Crystal; Symmetry; Case; Theory; Remark; Result
Ni4In3Ga2; #12; -; r²SCAN; -; "absorption of a small sphere in water (400 to 700 nm) 16 μm²/μm³; absorption of a small sphere in water (700 to 1350 nm) 5.7 μm²/μm³"
C4H9NOS2; #2; -; r²SCAN+rVV10; -; density 1.53 g/cm³
CuGaSiSe4; #82; -; r²SCAN; -; "electron mass (in the ab plane) 0.19 m_e; electron mass (along c) 0.48 m_e"
Y6BiSb5; #12; -; r²SCAN+rVV10; -; formation energy -1.36 eV per atom
Y3Pd2Zn; P-3m1; -; r²SCAN; -; "elastic constant (C11) 127 GPa; elastic constant (C12) 65.4 GPa; elastic constant (C13) 63.2 GPa; elastic constant (C33) 128 GPa; elastic constant (C44) 31.9 GPa; elastic constant (C14) 0.2 GPa"
indium(III) formate; #173; -; r²SCAN+rVV10; -; "energy above hull 130 meV/atom; cohesive energy 4.95 eV/atom; density 2.72 g/cm³"
Nd4Ga2O9; P21/c; -; HSE06; 4f levels left out; computed least direct gap 5.18 eV
Cr5Si; #65; -; r²SCAN; -; "log moment slope with log volume 3.21; hydrostatic bulk modulus 94.3 GPa"
InB5O8(OH)2; C2; -; HSE06; -; computed band gap 6.65 eV
CoPd2Pt; #99; -; r²SCAN; -; magnetic moment 0.76 μB per atom
CsLiMoBr6; #5; -; r²SCAN+U+rVV10; -; magnetisation 0.073 T
SrAl2P2; #194; -; r²SCAN+SOC; -; "valence spin splitting 0.00 meV; valence spin splitting coefficient α 0.00 eV Å; conduction spin splitting 0.00 meV; conduction spin splitting coefficient α 0.00 eV Å"
TlCoInCl6; #5; -; r²SCAN+U+rVV10; -; "nearest neighbours (Co–Cl) 2.45 Å; nearest neighbours (In–Cl) 2.52 Å; nearest neighbours (Tl–Cl) 3.15 Å"
NiAs-type palladium monoantimonide; -; 121Sb Mössbauer parameters; r²SCAN; -; "isomer shift against InSb (Sb) -0.74 mm/s; quadrupole coupling (Sb) -2.26 mm/s; field gradient Vzz (Sb) 5.16 ×10²¹ V/m²; field gradient's asymmetry (Sb) 0.00"
ordered Bi2Te1.5S1.5; #160; -; r²SCAN+rVV10; -; "electron mass (in the ab plane) 0.27 m_e; electron mass (along c) 1.4 m_e"
C22H22MnN8O6S2; #2; -; r²SCAN+rVV10; -; "quadrupole coupling size (S) 1.72 MHz; highest NQR line (S) 0.931 MHz"